First-principles data

| Compound | Space group | System | Functional | Remark | Result |
|---|---|---|---|---|---|
| Al2B3P5 | Imm2, orthorhombic | - | PET-OMAD-S (machine-learned potential) | - | volume 14.6 A^3/atom |
| NaSr2O2Br | R-3m, rhombohedral | - | SG4 | - | mean high-frequency relative permittivity 3.441; polarization-averaged long-wavelength refractive index 1.855; birefringence Δn (n_e − n_o) -0.062 |
| AgRbTe | P-6m2, hexagonal | - | vdW-DF3-opt2 | - | softest optical mode frequency at q = 0 (negative if unstable) 55.73 cm⁻¹ |
| YAuSe2 | R-3m | - | GW (G₀W₀@HSE06) | - | computed energy gap 2.89 eV |
| ZnCd3Te4 | R3m, rhombohedral | - | r2SCAN+SOC | doubtful: it includes the strain energy of another functional's geometry | E_f -0.54 eV atom⁻¹ |
| RbCsGe2F6 | Pm, monoclinic | - | DFT (PBEsol) | - | volume 21.0 A^3/atom |
| NbTaAs4 | Cm, monoclinic | -3% [001] uniaxial strain | DFT (r2SCAN) | - | computed energy gap 0.00 eV |
| IrY3Mg3Si2 | P-62m, hexagonal | - | GAM | - | volume 20.7 A^3/atom |
| Ag2ZnSnS4 | I-42m | +0.5% biaxial strain in the (001) plane | DFT (r2SCAN) | - | computed energy gap 0.65 eV |
| InZr2N3 | C2/m | - | r2SCAN+SOC | - | DOS within ~0.4 eV of E_F 0.206 states/eV per atom |
| TaRbSCl4 | C2, monoclinic | - | DFT (r2SCAN) | - | E_f -1.72 eV atom⁻¹ |
| Fe2Pd4CuPt | Cmmm | - | MACE-MPA-0 (machine-learned potential) | - | arithmetic mean of the Voigt and Reuss shear moduli 69.82 GPa; E_Hill 185.4 GPa; maximum phonon frequency at Γ (simulation cell) 231.0 cm⁻¹; excess enthalpy over a mechanical mixture of I4/mmm FePd2Cu and I4/mmm FePd2Pt 8.283 meV per atom; Poisson's ratio (Voigt–Reuss–Hill average) 0.328; v_L (polycrystal) 4.878 km/s |